First-principles data

## single Br atom adsorbed on Si-terminated C54 TiSi2(111) at a precoverage of 17.6 Si nm⁻², A = 1.36 nm²
rev-vdW-DF2 results
remark: the surface itself rearranges; the layer rearranges into a lower form than its reference; the layer has a lower arrangement that the search missed; the search may have missed a lower arrangement of the layer
shortest Br-Si distance (adsorbate Br, surface Si): 2.27 Å